Computed values

Task: estimate the DFT (PBE) result for ScPb2NbO6 (space group Amm2).
Answer: volume 14.4 Å³/atom